- W2TiS2Se2Te2 [P3m1]: rev-vdW-DF2 formation energy per atom -0.6 eV atom⁻¹
- tetragonal cesium lead tribromide, +1.2% biaxial strain parallel to (001): BEEF-vdW calculated lowest direct bandgap 2.104 eV